{"formula": "MgIr3B4(130)", "sg": "Cmcm, orthorhombic", "xc": "BEEF-vdW, on RPBE's structures", "ΔE_ads of H* (DFT, BEEF-vdW) [eV]": -0.57}